{"compound": "Σ75 52.2° asymmetric (3 -4 0)/(2 -11 10) GB in fcc Cu with segregated O", "system": "lowest arrangement found, 2.09 solute atoms per nm²", "method": "r2SCAN", "remark": "not checked against measurements; the solute changed the boundary's structure", "E_seg relative to the most stable site in bulk Cu, averaged per solute atom (negative if bound) [eV]": -1.28}